Calculated properties

When the (100) surface plane of PtHg4 (space group Im-3m) is calculated with GGA-PBE, the work function is 4.1 eV. We ran r²SCAN on GdNiAl (space group P-62m) (remark: the magnetic order is undecided) and found that its total magnetic moment per atom is 2.4 Bohr magnetons per atom. We ran our DFT code (LDA) on hydrogen in palladium with a vacancy concentration of 100 ppm at 180 °C and found that its Em is 0.323 eV, its trap-site binding energy is 0.201 eV and its log₁₀[D_app/(m² s⁻¹)] is -10.11. When Pt7Si3 (space group Im-3m) is calculated with r²SCAN, the average volume per atom is 15 Å^3/atom. When BaCu5S4 (space group Cm) is calculated with r²SCAN, the average volume per atom is 19 Å^3/atom. We ran r2SCAN+rVV10 on In2ZrBr6 (space group I4/m) and found that its ΔEf is -1.2 eV per atom. We ran our DFT code (r2SCAN) on the anion-first CdS-on-GaAs heterostructure containing Ga–Te pairs at a strain of +2.5% (remark: positive if it keeps its carrier in the second material) and found that its valence band offset is 0.981 eV and its conduction band offset (CBO) is 0.0740 eV. We ran VASP (HSE06, coarse mesh) on Ga2In2AsSb3 at a strain of −2% and found that its radiative recombination coefficient B is 0.496 10⁻¹⁰ cm³/s, its log10 of the phononless electron Auger coefficient is -25.87 cm⁶/s and its min(EX, EL) − EΓ is -0.00838 eV. We ran r2SCAN+rVV10 on Li5Pd8Pb3 (space group Pm-3m) and found that its average volume per atom is 15 Å^3/atom. We ran r2SCAN+rVV10 on Zn2GeSe4 (space group I-4) and found that its crystallographic density Dx is 5.26 g cm⁻³ and its cohesive energy (E_coh) is 3.20 eV per atom. When Ru: the Ru(0001) surface with 1 B and 2 C added, structure fc66db is calculated with r²SCAN, the energy relative to the starting structure is -1.69 eV. When NaPaF6 (space group P42/m) is calculated with r²SCAN, the computed band gap is 4.7 eV. We ran r²SCAN on TiNbMoB6 (space group R3m) and found that its ΔEf is -0.8 eV per atom. When CuI grown at 350 °C (anion share 0.74) with Na at a doping level of 10^17 cm⁻³ is calculated with VASP (PBEsol with hybrid band edges), the log10 of the free hole concentration p in cm⁻³ is 19.13, the EA − EV is 0.150 eV, the decimal logarithm of the solubility in atoms per cubic centimetre is 17.27 and the supersaturation (μ − μ_sat) is -0.0339 eV. When Na4ZnBeO4 (space group I222) is calculated with r²SCAN, the crystallographic density Dx is 3.28 g cm⁻³ and the cohesive energy (E_coh) is 3.86 eV per atom. When ThTeIF (space group P21/m) is calculated with r2SCAN+D4, the average volume per atom is 31 Å^3/atom. We ran band alignment (HSE06, as a correction to r2SCAN+rVV10) on the (111) surface of LiBa2TcO6 (space group Fm-3m) (against: water) and found that its height of the HSE06 conduction band edge above the water reduction level at pH 7 is 0.87 eV, its depth of the valence band edge below the water oxidation level at pH 7 with the HSE06 hybrid functional is 0.19 eV and its lesser of the available HER and OER overpotentials in neutral water at the HSE06 level is 0.19 eV. When CsIr2As2 (space group I4/mmm) is calculated with r²SCAN, the computed band gap is 0.0 eV. When LiCaH3 (space group Pm-3m) is calculated with QSGW with the vertex, the fundamental gap from vertex-corrected quasiparticle self-consistent GW is 3.39 eV and the smallest direct gap in vertex-corrected quasiparticle self-consistent GW is 4.93 eV. When Si: the Si(001) surface with 1 Cl, 1 P and 4 H added, structure 1c3c06 is calculated with our DFT code (PBEsol), the energy relative to the starting structure is -0.09 eV. We ran r²SCAN on Ca4Co2Al4Si9 (space group P-3m1) and found that its average volume per atom is 19 Å^3/atom. We ran r2SCAN+rVV10 on aluminum antimonate (AlSbO4) (space group P2/c) and found that its average volume per atom is 10 Å^3/atom. When BaPdAl (space group Cmcm) is calculated with r²SCAN, the crystallographic density Dx is 6.16 g cm⁻³, the signed distance to the hull of all other phases (positive above) is 85 meV per atom, the cohesive energy (E_coh) is 3.80 eV per atom and the electronic density of states at the Fermi level N(EF) is 0.69 per eV per atom. When TiNiPt2 (space group I4/mmm) is calculated with GGA-PBE, the ΔEf is -0.8 eV per atom.